Calculated properties

Within a calculation of effective masses (r2SCAN on HSE06's structure, without spin-orbit coupling), NaZn2ScO4 (R3m) is found to have an average effective mass of holes of 2.15 m0, an electron DOS mass of 0.40 m0, a lightest principal electron mass of 0.34 m0, a largest principal value of the conduction-band effective mass tensor of 0.63 m0, an energy separation to the next conduction band at the CBM of 2.35 eV and a density of states effective mass of holes m_dh of 4.67 m0. chalcopyrite MnGeP2 was studied in r2SCAN, averaged at 300 K, where its average effective mass of holes equals 1.20 m0. LaAgSe2 (P2_1/c) was studied in r2SCAN, averaged at 300 K, where its average effective mass of holes equals 0.49 m0. Within r2SCAN, averaged at 300 K, wolframite-type InVO4 is found to have an average effective mass of holes of 1.65 m0. Lu2CI2 (R-3m) was studied in r2SCAN+rVV10, averaged at 300 K, where its average effective mass of holes equals 0.59 m0. Within r2SCAN+D4, averaged at 300 K, BiIBrCl (Pnma) is found to have an average effective mass of holes of 1.78 m0. MgGeN2 (I-42d) was studied in r2SCAN, averaged at 300 K, where its average effective mass of holes equals 1.16 m0. Cu3GaTe2I2 (P-4m2) was studied in r2SCAN+rVV10, averaged at 300 K, where its average effective mass of holes equals 0.62 m0. SbOBr (P4/nmm) was studied in r2SCAN, averaged at 300 K, where its average effective mass of holes equals 0.81 m0. Within a calculation of effective masses (r2SCAN on HSE06's structure, without spin-orbit coupling), MgCd2TeO6 (R3) is found to have an average effective mass of holes of 5.43 m0, an electron DOS mass of 0.27 m0, a lightest principal electron mass of 0.26 m0, a largest principal value of the conduction-band effective mass tensor of 0.29 m0, an energy separation to the next conduction band at the CBM of 4.10 eV and a density of states effective mass of holes m_dh of 16.52 m0. Rb2Sn2Te3 (I2_13) was studied in PBE, averaged at 300 K, where its average effective mass of holes equals 0.92 m0. Within r2SCAN+rVV10, averaged at 300 K, BaPb4S5 (I4/m) is found to have an average effective mass of holes of 0.48 m0.